DFT results

amorphous In-Ga-Zn oxide (In:Ga:Zn = 3:1:1), In atom (bonded to 6 O; 3.85 Å from the defect) at interstitial H (charge -1; as H on metal; nearest metals In at 1.8 Å, In at 2.2 Å, In at 2.8 Å, Ga at 3.6 Å and In at 3.6 Å) by r2SCAN (remark: not checked against measurements; a learned potential made the glass; the structure isn't a minimum in HSE06; usually not the lowest form at this charge; includes a lasting rearrangement of the glass; without the cell's charged background, about 0.2 eV higher per unit of positive charge; with the core hole its sign may differ) -> ΔE<sub>B</sub>(In 1s, initial state) with respect to the pristine-film In average 0.14 eV, initial-state ΔBE(In 1s) vs. the same atom without the defect 0.18 eV
C-type O<sub>3</sub>Y<sub>2</sub>, O<sub>i</sub> defect, net spin moment: 1 μB for charge -1, 0 μB for charge -2 by r2SCAN (remark: one charge is never the lowest (negative U); the host also self-traps holes; such energies were too low in their lab check) -> vertical excitation energy from the VBM to the defect level, initial charge state -1 2.48 eV
alpha-quartz O<sub>2</sub>Si (space group P3<sub>2</sub>21, no. 154), Au<sub>Si</sub> defect, lowest-energy configuration for each charge state by HSE06 (remark: depends on the cell's size; not checked against measurements) -> relaxation volume in charge state 0 28.5 Å3
diffusion of the pair of substitutional In and a vacancy on Ni sites in bulk CsCl-type NiAl by PBEsol (remark: not checked against measurements) -> barrier to migration 2.61 eV